SrMg8Zn4 (I4/mmm), neutral vacant Sr site (Va_Sr), 52-atom supercell
functional: r²SCAN
average outward displacement of the defect's nearest neighbors: -0.015 Å
maximum displacement of a host atom from its unrelaxed position: 0.241 Å

Hf2ZrTiO8 (C2/m), neutral O vacancy (next to 1 Hf, 1 Ti and 1 Zr), 36-atom cell
functional: PBEsol
average outward displacement of the defect's nearest neighbors: 0.071 Å
maximum displacement of a host atom from its unrelaxed position: 0.138 Å

Ta3NiS6 (P6322), neutral antisite Ni on the S sublattice (Ni_S), 40-atom supercell
functional: r²SCAN
average outward displacement of the defect's nearest neighbors: -0.036 Å
maximum displacement of a host atom from its unrelaxed position: 0.166 Å

Fr3TeSe (P3), neutral antisite Se on the Te sublattice (Se_Te) (site 1 of 2), 30-atom supercell
functional: r²SCAN
average outward displacement of the defect's nearest neighbors: -0.103 Å
maximum displacement of a host atom from its unrelaxed position: 0.121 Å

Mg2Zn3SSe4 (R3m), neutral vacant S site (Va_S), 40-atom supercell
functional: r²SCAN
average outward displacement of the defect's nearest neighbors: -0.034 Å
maximum displacement of a host atom from its unrelaxed position: 0.671 Å

Y2Pt3CuGe4 (P-4m2), neutral vacant Y site (Va_Y), 30-atom supercell
functional: r²SCAN
average outward displacement of the defect's nearest neighbors: -0.004 Å
maximum displacement of a host atom from its unrelaxed position: 0.063 Å

Y4CNS2 (P-3m1), neutral vacant N site (Va_N), 32-atom supercell
functional: r²SCAN
average outward displacement of the defect's nearest neighbors: 0.091 Å
maximum displacement of a host atom from its unrelaxed position: 0.093 Å

NiAg2Zn5 (I4/mmm), neutral vacant Zn site (Va_Zn) (13-fold site), 32-atom supercell
functional: r²SCAN
average outward displacement of the defect's nearest neighbors: -0.196 Å
maximum displacement of a host atom from its unrelaxed position: 2.218 Å

MgZn6Se5Te2 (R3m), neutral Se vacancy (site 4 of 5), 42-atom cell
functional: HSE06
average outward displacement of the defect's nearest neighbors: -0.019 Å
maximum displacement of a host atom from its unrelaxed position: 0.850 Å

In7PAs4Sb2 (R3m), neutral vacant As site (Va_As) (site 3 of 4), 42-atom supercell
functional: r²SCAN
average outward displacement of the defect's nearest neighbors: -0.397 Å
maximum displacement of a host atom from its unrelaxed position: 1.088 Å

Zr5Ti3N8 (P2/m), neutral antisite Zr on the Ti sublattice (Zr_Ti) (site 2 of 3), 32-atom supercell
functional: r²SCAN
average outward displacement of the defect's nearest neighbors: 0.055 Å
maximum displacement of a host atom from its unrelaxed position: 0.056 Å

TaPd9Ga2 (P4/mmm), neutral antisite Pd on the Ta sublattice (Pd_Ta), 48-atom supercell
functional: r²SCAN
remark: doubtful: the cells may differ in a second way, such as a distortion that only some of them made, so their differences needn't come from the stated change
average outward displacement of the defect's nearest neighbors: 0.062 Å
maximum displacement of a host atom from its unrelaxed position: 0.233 Å